DFT results

crystal	case	functional	shortest bond from adsorbate C to surface Ir [Å]	longest C-C bond length within the adsorbate [Å]	C-H bond length within the adsorbate [Å]
adsorbed CCHCHC on Ir(111) with preadsorbed O at 5.8 atoms/nm²	A = 1.03 nm²	rev-vdW-DF2	2.00	1.48	1.09